Computed values

Zr2Rh3Si in R-3m was studied in r²SCAN, where its volume equals 15.9 Å³/atom. GaInAl2O6 in P-3m1 was studied in HISS, where its calculated band gap equals 5.79 eV. Mg3Zn2Te5 in I-4m2 was studied in HSE, where its calculated smallest direct gap equals 2.596 eV. Within rMS-RPBEl, Sc4Au3In in R-3m (at a pressure of 3 GPa) is found to have a volume of 19.8 Å³/atom. PbBr3 in C2/m (+2.25% shear strain between [100] and [010]) was studied in r2SCAN+rVV10, where its energy relative to the unstrained cell equals 0.655 meV/atom and its shear stress equals 0.281 GPa. In2PAs in P3m1 (under biaxial strain of +2.4% in the (0001) plane) was studied in r²SCAN (remark: without LO-TO splitting), where its highest zone-center phonon frequency equals 319 cm-1. ZrZnGa2 in P4/mmm was studied in optB88-vdW, where its density of states within about 0.2 eV of the Fermi level equals 0.272 states/eV per atom and its mean Fermi velocity equals 8.222 10⁵ m/s. Within r²SCAN, YScSbAsO8 in I-4m2 is found to have a lowest optical phonon at the zone centre (negative if imaginary) of 72.30 cm⁻¹, a mean electronic relative permittivity of 3.759, a long-wavelength refractive index (mean over directions) of 1.939 and a birefringence (extraordinary less ordinary index) of 0.120. Within GGA-PBEsol, Sn3N4 in R-3m is found to have a volume of 13.0 Å³/atom. AuBiS2 in R-3m was studied in GGA-PBEsol, where its elastic constant C13 equals 57.64 GPa, its elastic constant C33 equals 157.4 GPa, its elastic constant C44 equals 4.22 GPa, its Poisson's ratio (Hill average) equals 0.418, its longitudinal speed of sound in a polycrystal equals 3.024 km/s and its transverse speed of sound in a polycrystal equals 1.133 km/s. Li3PSSe3 in Cm was studied in DFT-LDA, where its formation energy equals -0.82 eV/atom. Within GGA-PBEsol, Ba3PtO4 in I4/mmm ((001) biaxial strain, ε_∥ = +1%, ε_⊥ = 0) is found to have a lowest optical phonon at the zone centre (negative if imaginary) of 27.11 cm⁻¹, a mean electronic relative permittivity of 5.622, a long-wavelength refractive index (mean over directions) of 2.371 and a birefringence (extraordinary less ordinary index) of -0.239.